{"compound": "In3AlAs4", "space_group": "P3m1, No. 156", "method": "MACE-MPA-0+D3(BJ) (machine-learned potential)", "formation energy [eV/atom]": -0.22}
{"compound": "Cu3PTe4", "space_group": "I-42m, No. 121", "system": "(100) biaxial strain, ε = -1%", "method": "DFT-r2SCAN", "lattice constant c [Å]": 11.54, "density [g/cm³]": 5.989, "mean distance to the nearest neighbour [Å]": 2.533, "shortest distance from Te to its first shell of neighbours [Å]": 2.522, "longest distance from Te to its first shell of neighbours [Å]": 2.576, "strain normal to the (100) plane [%]": 1.156}
{"compound": "Li2TaNbO6", "space_group": "Pmm2, No. 25", "method": "MACE-MPA-0+D3(BJ) (machine-learned potential)", "volume [Å³/atom]": 12.7}
{"compound": "CaCH2O3Cl", "space_group": "C2/m", "system": "-0.5% biaxial strain in the (001) plane", "method": "DFT-PBEsol", "energy relative to the unstrained cell [meV/atom]": 0.375, "mean in-plane stress, positive in tension [GPa]": -0.748}
{"compound": "LaAl2BO6", "space_group": "R32", "method": "DFT-PBE", "mean electron effective mass [m_e]": 0.45}
{"compound": "LiPS3", "space_group": "C2/m, No. 12", "system": "+1% strain applied along the [010] axis", "method": "HSE06@PBE", "theoretical band gap [eV]": 2.85}
{"compound": "TiWC", "space_group": "P3m1, No. 156", "method": "optB88-vdW", "volume [Å³/atom]": 12.6}
{"compound": "Ga3Al2InN3P3", "space_group": "P31m, No. 157", "method": "HSEsol", "theoretical band gap [eV]": 0.00}
{"compound": "Pb2GeSiO8", "space_group": "P-4m2, No. 115", "method": "PET-OMat-S (machine-learned potential)", "volume [Å³/atom]": 26.2}
{"compound": "Pb4Nb2O9", "space_group": "P-3m1, No. 164", "system": "under 4 GPa", "method": "SCAN", "mean electron effective mass [m_e]": 0.65}
{"compound": "SnPSe3", "space_group": "P21/c, No. 14", "method": "HSE06@PBE", "theoretical smallest direct gap [eV]": 2.093, "measured": "band gap 1.73 eV (single crystal)"}
{"compound": "MnFe2Ni3", "space_group": "Pmma, No. 51", "system": "-1.5% strain applied along the [001] axis", "method": "MEAM (force field)", "volume [Å³/atom]": 11.5}